Simulation summary

When gaseous LaH⁻ (doublet, anion of: lanthanum monohydride) is calculated with ωB97X-D3(BJ), the R_La–H is 2.205 Å. We ran ωB97X-D3(BJ) on gaseous LaH(NHMe)2⁻ (doublet, anion of: hydridobis(methylamido)lanthanum) and found that its La–H distance (center to ligand) is 2.241 Å, its La–N distance (center to ligand) is 2.323 Å, its min ∠H-La-N is 109 °, its maximum H-La-N angle is 113 ° and its angle N-La-N is 108 °.